Simulation summary

| Crystal | Symmetry | Theory | Result |
|---|---|---|---|
| NiIn2Te4 | R-3m | r2SCAN+rVV10 | gain of a non-collinear order over the lowest collinear one 0.0 meV per magnetic atom; gain of a non-collinear order with the crystal held 5.5 meV per magnetic atom; gain of a non-coplanar order over the lowest flat or collinear one 0.0 meV per magnetic atom; gain of the lowest order found, collinear or not, over the try's own 0.0 meV per magnetic atom; net moment per magnetic atom with spins free to turn 0.00 μB; magnetisation with spins free to turn 0.00 T |
| Ag2MgO2 | P21/c | r²SCAN | density 6.79 g/cm³; energy above competing phases 42 meV/atom; cohesive energy 3.86 eV/atom; states at Fermi level 0.10 per eV per atom |
| YOsO₄ | P2₁/c | HSE06 | largest atomic moment 1.27 μB; magnetisation 0.00 T; lead of parallel spins over the best other order -184 meV per magnetic atom |
| MnB2O4 | Pbcn | r2SCAN+U+rVV10 | shear modulus 33 GPa; Young's modulus 88 GPa |
| B4CN4 | P-3m1 | r2SCAN+rVV10 | bulk modulus 147 GPa |
| Au₂SnMoS₆ | P1̄ | r2SCAN+rVV10 | volume 21.4 Å³/atom |
| Ba₂NiO₄ | I4/mmm | r²SCAN | centre of the filled O p states -1.81 eV |
| (011) Na₂Se₂O₇ surface | Pnma | r²SCAN | surface energy 0.17 J/m2 |